First-principles data

gaseous FeI(CO)2, name: dicarbonyliodoiron / ωB97M-V//ωB97X-D3(BJ) / 2S+1 (ground state) 4
gaseous AlMe2(NH3)⁻, anion of: amminedimethylaluminium / ωB97M-V//ωB97X-D3(BJ) / 2S+1 (ground state) 1
gaseous Zr(OiPr)⁺, cation of: isopropoxozirconium / ωB97M-V//ωB97X-D3(BJ) / 2S+1 (ground state) 3
gaseous Rh(C2H4)⁺, cation of: (ethylene)rhodium / ωB97M-V//ωB97X-D3(BJ) / 2S+1 (ground state) 3